Computed values

- trigonal intermetallic NiCuIn3 in P3m1, no. 156, -1.5% uniaxial strain parallel to [1-100]: PBEsol lattice parameter a 4.395 angstrom, cell parameter along the c axis 5.284 angstrom, ρ_calc 8.674 g/cm3, nearest-neighbor distance averaged over all atoms 2.624 angstrom, smallest first-neighbour distance of copper 2.636 angstrom, largest Cu–ligand distance in the first coordination shell 2.981 angstrom
- InGaAsSb in R3m, -2% uniaxial strain along [0001]: PBEsol lattice parameter a 4.332 angstrom, cell parameter along the c axis 20.92 angstrom, ρ_calc 5.585 g/cm3, nearest-neighbor distance averaged over all atoms 2.599 angstrom, smallest first-neighbour distance of indium 2.608 angstrom, largest In–ligand distance in the first coordination shell 2.732 angstrom
- orthorhombic intermetallic La4Fe3Sn8 in Pmm2, no. 25: PBE lattice parameter a 4.668 angstrom, b 4.700 angstrom, cell parameter along the c axis 17.52 angstrom
- orthorhombic AgCr5O8 (silver chromium oxide) in Pmna, no. 53: PBE+U lattice parameter a 6.108 angstrom, b 6.449 angstrom, cell parameter along the c axis 8.079 angstrom
- tetragonal intermetallic MnFe2Al in I4/mmm, no. 139, 6 GPa: PBEsol lattice parameter a 3.927 angstrom, cell parameter along the c axis 5.542 angstrom, ρ_calc 7.524 g/cm3, nearest-neighbor distance averaged over all atoms 2.403 angstrom, smallest first-neighbour distance of manganese 2.403 angstrom, largest Mn–ligand distance in the first coordination shell 2.403 angstrom
- tetragonal NaAgCl2 (sodium silver chloride) in P4/mmm, no. 123: r2SCAN lattice parameter a 3.931 angstrom, cell parameter along the c axis 5.546 angstrom, ρ_calc 3.910 g/cm3, nearest-neighbor distance averaged over all atoms 2.773 angstrom
- rhombohedral Hf4ZrN5 (hafnium zirconium nitride) in R-3m, no. 166: PBEsol lattice parameter a 3.180 angstrom, cell parameter along the c axis 39.12 angstrom, ρ_calc 12.73 g/cm3, nearest-neighbor distance averaged over all atoms 2.241 angstrom, smallest first-neighbour distance of nitrogen 2.221 angstrom, largest N–ligand distance in the first coordination shell 2.291 angstrom
- monoclinic cuprous chromite in C2/m, no. 12, +0.8% uniaxial strain parallel to [001]: PBEsol lattice parameter a 4.921 angstrom, b 2.952 angstrom, cell parameter along the c axis 6.005 angstrom, ρ_calc 5.834 g/cm3, nearest-neighbor distance averaged over all atoms 1.877 angstrom, smallest first-neighbour distance of oxygen 1.845 angstrom
- trigonal Ti3Ta3Al2C4 (titanium tantalum aluminum carbide) in P-3m1, no. 164, +2.4% biaxial strain parallel to (0001): PBE lattice parameter a 3.171 angstrom, cell parameter along the c axis 18.65 angstrom, ρ_calc 8.060 g/cm3, nearest-neighbor distance averaged over all atoms 2.289 angstrom, smallest first-neighbour distance of tantalum 2.191 angstrom, largest Ta–ligand distance in the first coordination shell 2.253 angstrom
- cubic TiGe (titanium germanide) in F-43m, no. 216, 4 GPa: PBEsol lattice parameter a 5.657 angstrom, ρ_calc 4.421 g/cm3, nearest-neighbor distance averaged over all atoms 2.450 angstrom, mean Ti-site bond distance (CN = 4) 2.450 angstrom; vs experimental value: TiGe (orthorhombic, Pmm2) at ambient pressure: density = 5.86 g/cm³
- orthorhombic intermetallic Fe4PtPdNi2 in Pmm2, no. 25: PBEsol lattice parameter a 3.610 angstrom, b 3.654 angstrom, cell parameter along the c axis 7.345 angstrom, ρ_calc 11.01 g/cm3, nearest-neighbor distance averaged over all atoms 2.555 angstrom, smallest first-neighbour distance of nickel 2.541 angstrom
- HfTiO4 in I41md: PBE lattice parameter a 6.738 angstrom, cell parameter along the c axis 6.199 angstrom, ρ_calc 6.852 g/cm3, nearest-neighbor distance averaged over all atoms 1.982 angstrom; vs experimental value: HfTiO4 (Pbcn): density = 7.21 g/cm³
- trigonal Al3B5Sb8 in P3m1, no. 156: PBE+D3(BJ) lattice parameter a 3.698 angstrom, cell parameter along the c axis 27.46 angstrom, ρ_calc 5.665 g/cm3, nearest-neighbor distance averaged over all atoms 2.262 angstrom
- tetragonal CuMnSb (copper manganese antimonide) in I-4m2, no. 119, +1% biaxial strain parallel to (001): PBE lattice parameter a 4.364 angstrom, cell parameter along the c axis 5.987 angstrom, ρ_calc 6.998 g/cm3, nearest-neighbor distance averaged over all atoms 2.646 angstrom, smallest first-neighbour distance of antimony 2.646 angstrom, largest Sb–ligand distance in the first coordination shell 2.646 angstrom
- orthorhombic intermetallic Pt10Zn3Sn3 in Amm2, no. 38, +2.4% biaxial strain parallel to (100): PBEsol lattice parameter a 7.821 angstrom, b 7.868 angstrom, cell parameter along the c axis 8.274 angstrom, ρ_calc 16.33 g/cm3, nearest-neighbor distance averaged over all atoms 2.681 angstrom, smallest first-neighbour distance of zinc 2.611 angstrom
- triclinic silica in P1, no. 1: PBEsol lattice parameter a 4.938 angstrom, b 7.112 angstrom, cell parameter along the c axis 7.118 angstrom, ρ_calc 1.927 g/cm3, nearest-neighbor distance averaged over all atoms 1.622 angstrom, smallest first-neighbour distance of oxygen 1.611 angstrom; vs experimental value: density = 2.281 g/cm³ (α-tridymite, triclinic (pseudo-orthorhombic))